Nb$_{2}$TiSiC$_{4}$ (space group P3m1), shear strain of +1.5% between the [1-100] and [0001] directions; PBEsol (remark: without LO-TO splitting); highest-frequency Γ mode without LO–TO splitting 704 cm⁻¹
CsNaCdO$_{2}$ (space group C2/m); MACE-MPA-0 (machine-learned potential) (remark: without LO-TO splitting); highest-frequency Γ mode without LO–TO splitting 425 cm⁻¹
MgZn$_{2}$S$_{2}$Se (space group P3m1), biaxially strained by -1% in the (0001) plane; PBEsol (remark: without LO-TO splitting); highest-frequency Γ mode without LO–TO splitting 361 cm⁻¹
InBiO$_{4}$ (space group Cmmm), +1.5% biaxial strain in (001), no Poisson relaxation; r²SCAN (remark: without LO-TO splitting); highest-frequency Γ mode without LO–TO splitting 645 cm⁻¹
La3Au (space group P4/mmm); PBEsol (remark: without LO-TO splitting); highest-frequency Γ mode without LO–TO splitting 102 cm⁻¹
Na$_{2}$YBiO$_{4}$ (space group P2/m), pressurized to 5 GPa; r²SCAN+D3(BJ)-ATM (remark: without LO-TO splitting); highest-frequency Γ mode without LO–TO splitting 504 cm⁻¹
Nb$_{5}$Mo (space group P4/mmm); r²SCAN (remark: without LO-TO splitting); highest-frequency Γ mode without LO–TO splitting 236 cm⁻¹
CaCu$_{2}$SiSe$_{4}$ (space group I-42m), in the unit cell of CaCu$_{2}$SiS$_{4}$; PBEsol (remark: without LO-TO splitting); highest-frequency Γ mode without LO–TO splitting 487 cm⁻¹
Sr$_{2}$IrCd (space group Cm), biaxially strained by +0.75% in the (001) plane; r²SCAN (remark: without LO-TO splitting); highest-frequency Γ mode without LO–TO splitting 172 cm⁻¹
CdHg$_{2}$Zn$_{2}$Se$_{5}$ (space group I-4m2), biaxially strained by +2% in the (001) plane; PBEsol (remark: without LO-TO splitting); highest-frequency Γ mode without LO–TO splitting 204 cm⁻¹
Cu3Au-type HfPt$_{3}$, biaxially strained by -1.5% in the (001) plane; PBEsol (remark: without LO-TO splitting); highest-frequency Γ mode without LO–TO splitting 179 cm⁻¹
RbLiZrF$_{6}$ (space group P312); PBEsol (remark: without LO-TO splitting); highest-frequency Γ mode without LO–TO splitting 569 cm⁻¹
SrAuGe (space group P-6m2); PBEsol (remark: doubtful: differences from other cells or methods may come from unequal k-meshes, smearings or other settings; without LO-TO splitting); highest-frequency Γ mode without LO–TO splitting 178 cm⁻¹
Cd2Ge2AsP3 (space group C2), -1% uniaxial strain along [100]; HSE06 (remark: without LO-TO splitting); highest-frequency Γ mode without LO–TO splitting 389 cm⁻¹
K2SeSO5 (space group P1); r²SCAN (remark: without LO-TO splitting); highest-frequency Γ mode without LO–TO splitting 1115 cm⁻¹
AuAlSe$_{2}$ (space group R-3m); PET-OMat-S+D3(BJ) (machine-learned potential) (remark: without LO-TO splitting); highest-frequency Γ mode without LO–TO splitting 376 cm⁻¹